According to r2SCANh, a neutral Mg interstitial in Mg2AgO6I (R3) (40-atom cell) (remark: doubtful) has a computed maximum gap around the Fermi energy of 1.615 eV. According to GGA-PBEsol, a neutral Ge-on-Mn antisite (Ge_Mn) (site 3 of 3) in La2CuMn3Ge4 (lanthanum copper manganese germanide) (#115) (30-atom supercell, referenced to the pure elements) has a defect formation enthalpy ΔHf of 0.1 eV. According to r2SCAN meta-GGA, Zr5S4 (I4/m) has a formation enthalpy of -1.5 eV per atom. At the r2SCAN meta-GGA level, Ta4AlC3 (tantalum aluminum carbide) (#194) shows a DOS within ~0.4 eV of EF of 0.299 states/eV per atom.